Simulation summary

| formula | system | theory | remark | Bader charge per area on the O (positive = electron loss) [e/nm²] |
|---|---|---|---|---|
| WSi₂(110)/O/WSi₂(110) contact (C11b leads, 7.1 O atoms/nm²) | stacking from bottom to top, close-packed rows parallel | DFT (r2SCAN) | an idealized interface; a lower structure may exist | -11.5 |